Calculated properties

1. rhombohedral Sc2GeSe4 (space group R3m), neutral vacancy on the Sc sublattice (site 1 of 2), supercell size: 28 atoms, reference: pure elements: r2SCAN+D3(BJ) formation energy 6.19 eV